[HSEsol+SOC] ZnN2 (space group #12): theoretical energy band gap = 0.00 eV
[rev-vdW-DF2] HfZrWSe6 (space group P312): theoretical energy band gap = 0.00 eV
[r2SCAN] Th3P4-type La3Te4, uniaxial strain ∥ [110]: -1%: theoretical energy band gap = 0.00 eV
[HSE06] RbMoO3Cl (space group #11), lattice fixed to that of RbUO3Cl: theoretical energy band gap = 2.35 eV
[r2SCAN] AgAlSiTe2Se2 (space group #5), ordering with C2 symmetry, 33% of pairs unlike: theoretical energy band gap = 1.52 eV
[vdW-DF-cx] Mo2CoPtAl8 (space group #146), -4.5% (10-10) biaxial strain: theoretical energy band gap = 0.00 eV
[HSEsol] YMnC2 (space group Cmcm), spins parallel: theoretical energy band gap = 0.00 eV
[r2SCAN] Li2MnSnSe4 (space group #82), -1.5% (110) biaxial strain: theoretical energy band gap = 1.83 eV [observed: unstrained Li2MnSnSe4 (orthorhombic): band gap = 2.03 eV]
[PBEsol] Mn2C (space group #194): theoretical energy band gap = 0.00 eV
[HSE06] YSO (space group #1): theoretical energy band gap = 3.03 eV
[vdW-DF2] HfZrGa2 (space group #119): theoretical energy band gap = 0.00 eV
[HSE06] In4Se3S2 (space group #12): theoretical energy band gap = 0.00 eV